HSE06+D3(BJ) predicts that a Sn$_{In}$ center in InGa$_5$S$_6$ (P3m1) (1 in every 4 substituted) (remark: doubtful: it includes the strain energy of another functional's geometry) has a ΔE$_{sub}$ of 1.7 eV. PET-OMat-S (machine-learned potential) predicts that Hf$_3$NbAg$_4$Ge$_8$ (I4mm) has a bulk modulus K of 103 GPa.